formula & case & functional & remark & result \\
\hline
3C-silicon carbide & Ru incorporated on the Si sublattice, 3C polytype, charge +1, spin 1/2, about D2d symmetry, nucleus: Ru with 4 C at 1.96 Å, part of the defect and with the most spin & hybrid DFT (HSE06) & - & integrated spin magnetization in the atom's Voronoi volume 0.727 electrons; s contribution to the site's PAW-sphere spin magnetisation 0.005 electrons; local p-channel spin population (PAW-sphere projection) -0.005 electrons; d-projected spin magnetization within the atom's PAW sphere 0.697 electrons; atomic f spin population ρ_f (PAW sphere) -0.001 electrons \\
ferroelectric orthorhombic hafnium dioxide & F incorporated on the O sublattice adjacent to Al incorporated on the Hf sublattice, charge -1, spin 1/2, on the O site with 3 Hf at a mean 2.10 Å, about C1 symmetry, nucleus: Hf with 7 O at 2.04 to 2.27 Å, 5.94 Å from the atom with the most spin & hybrid DFT (HSE06) & this charge is never the stable one; the electron may be partly the host's own & integrated spin magnetization in the atom's Voronoi volume 0.004 electrons; d-projected spin magnetization within the atom's PAW sphere 0.003 electrons \\